Simulation summary

With r²SCAN+U, we obtain for Sc2GaTiO6 (scandium gallium titanium oxide) in R-3 a formation energy of -3.25 eV/atom.
Calculations on Mn2Sc2S5 in C2/m with r²SCAN+rVV10 yield a formation energy of -1.69 eV/atom.
With r²SCAN+rVV10, we obtain for B2O2S in P1 a formation energy of -1.84 eV/atom.
Calculations on Pb3ZrO5 in P-1 (no spin) with r²SCAN+rVV10 yield a formation energy of -2.06 eV/atom.
Calculations on LiHoCdP2 in P3m1 with r2SCAN meta-GGA yield a formation energy of -1.05 eV/atom.
Calculations on CrTiF7 (chromium titanium fluoride) in C222_1 with r²SCAN+U+rVV10 yield a formation energy of -3.33 eV/atom.
Calculations on Sr8Co3MnGa4As4O12 in P-42m with DFT (PBEsol) yield a formation energy of -1.95 eV/atom.
With r2SCAN meta-GGA, we obtain for Fe3CoRuAl5 in Pm a formation energy of -0.37 eV/atom.
With r2SCAN meta-GGA, we obtain for Li4O (lithium oxide) in P2_1/m a formation energy of -1.17 eV/atom.
Calculations on LaSc2NbS6 (lanthanum scandium niobium sulfide) in P2_1/c with r²SCAN+rVV10 yield a formation energy of -2.05 eV/atom.
Calculations on Li2CuSiO4 in C2/c with r2SCAN meta-GGA yield a formation energy of -2.19 eV/atom.
With r2SCAN meta-GGA, we obtain for Cr3Co27Pt10 intermetallic in P-6m2 a formation energy of -0.10 eV/atom.